Formula & Case & Theory & Boron-11 quadrupole coupling constant (QCC) [MHz] & N↑ − N↓ in the atom's Voronoi cell [electrons] & Local s-channel spin population (PAW-sphere projection) [electrons] & net p-electron spin within the atom's projector augmented-wave sphere [electrons] \\
\hline
cubic boron nitride & Mg replacing B, charge 0, spin 1/2, about C3v symmetry, nucleus: B with 4 N at 1.55 to 1.57 Å, 2.74 Å from the atom with the most spin, mean of 3 alike & DFT-HSE06 & -0.16 & -0.003 & -0.001 & -0.003 \\